Calculations on one He atom in amorphous La2Si2O7 (at one cell's bottleneck, in a ring of 3 La, 2 Si and 5 O atoms, centred 1.85 Å from the nearest atom of the undisturbed glass, closest contact He to O 2.20 Å) with r²SCAN+rVV10 (remark: a learned potential made the glass) yield a length of the hop over the barrier of 2.9 Å, a largest net move of an atom of the glass in the hop over the barrier of 0.3 Å, a barrier of that single hop from its shallower side (at coarser settings) of 0.05 eV and a barrier of that single hop from its deeper side (at coarser settings) of 0.56 eV.